DFT results

Within PBEsol+D3(BJ), a 2D sheet of 1T-tin disulfide (1-layer) is found to have an ionization energy of 6.74 eV. Experiment gives SnS2 (P-3m1) an ionisation energy of 6.44 eV (single crystal, 300 K, slight surface contamination, possible band bending, XPS).
a (112̄0)-oriented Ba₂ClP surface [R3̄m] (4.6-Å-thick slab) was studied in r²SCAN, where its ionization energy equals 3.02 eV.
The (11-20) surface of NaCoOTe [R3m] (9.8 Å film) was studied in PBEsol (remark: doubtful: the cells may differ in a second way, such as a distortion that only some of them made, so their differences needn't come from the stated change), where its ionization energy equals 4.11 eV.
A 2D sheet of AsO₄P [Pnma] (1-layer) was studied in r²SCAN+D3(BJ), where its ionization energy equals 9.13 eV.
a (110)-oriented FH₃Na₄ surface [P4/mmm] (9.6-Å-thick slab) was studied in HSE06@PBE, where its ionization energy equals 5.09 eV.
Within PBE+D3(BJ), a 2D sheet of GaInSe₂ [P3m1] (N = 3 layers) (remark: doubtful) is found to have an ionization energy of 5.30 eV.
a (100)-oriented orthorhombic zinc silicon nitride surface [Pna2₁] (5.2-Å-thick slab) was studied in PBE, where its ionization energy equals 5.50 eV.
The (010) surface of Sr3As4 [Fdd2] (13.3 Å film) was studied in rev-vdW-DF2, where its ionization energy equals 3.52 eV.
Within r²SCAN+D4, a 2D sheet of bismuth telluride (Bi₂Te₃) [R3̄m] (N = 2 layers) is found to have an ionization energy of 5.31 eV. When Bi2Te3 (R-3m) is measured, the ionisation energy is 5.3 eV (photoemission threshold).
a (112̄0)-oriented GeSi₅ surface [P3m1] (H-capped slab of thickness 7.8 Å) was studied in PW91, where its ionization energy equals 4.77 eV.
The (11-20) surface of CuPt-ordered Ga2PAs [R3m] (3.9 Å film) was studied in PBE, where its ionization energy equals 5.39 eV.
Within r²SCAN, the (001) surface of diamond cubic Si [Fd-3m] (17.8 Å film, hydrogen-capped) is found to have an ionization energy of 5.01 eV.
A 2D sheet of magnesium alanate (MgAl₂H₈) [P3̄m1] (N = 2 layers) was studied in PBE+D3(BJ), where its ionization energy equals 7.76 eV.
a (112̄0)-oriented Cd₂SSe surface [P3m1] (4.3-Å-thick slab) was studied in LDA, where its ionization energy equals 6.30 eV.
a (100)-oriented As₂Ga₅PSb₂ surface [Imm2] (8.3-Å-thick slab) was studied in PBE, where its ionization energy equals 4.83 eV.
Within PBEsol, a sheet of Hf4Zr2Se11S is found to have an ionization energy of 5.54 eV.
Within LDA, a (110)-oriented AlInN₂ surface [I4̄2d] (6.6-Å-thick slab) is found to have an ionization energy of 5.53 eV.
Within PBE, a (110)-oriented chalcopyrite magnesium silicon arsenide surface [I4̄2d] (6.3-Å-thick slab) is found to have an ionization energy of 5.05 eV.
Within HSE06@PBE, a 2D sheet of MoSeTe [R3m] (N = 3 layers) (remark: doubtful) is found to have an ionization energy of 5.46 eV.
Within RPBE+D3, a neutral Te vacancy (3-fold site) in a sheet of Bi4Te3Se3 (20-atom cell) (remark: doubtful) is found to have an ionization energy of 4.97 eV.
Within PBE+D3(BJ), a sheet of Bi2InSbTe6 [Cm] (1 layer) (remark: doubtful) is found to have an ionization energy of 5.09 eV.
Within PBEsol, a 2D sheet of AsBi₂SbSe₃Te₃ (remark: doubtful) is found to have an ionization energy of 5.55 eV.
A 2D sheet of 1T-tin diselenide [P3̄m1] (N = 2 layers) was studied in LDA, where its ionization energy equals 6.07 eV.
a (112̄0)-oriented CdPbTe₂ surface [R3̄m] (6.6-Å-thick slab) was studied in PBEsol, where its ionization energy equals 4.62 eV.